DFT results

C24H30Cl2N6Pd (space group P-1) was studied in r²SCAN+rVV10 shifted to the HSE06 gap, where its refractive index at 589 nm (at 39° from a) equals 1.69, its refractive index at 589 nm (at 22° from b) equals 1.75 and its refractive index at 589 nm (at 44° from c) equals 1.83.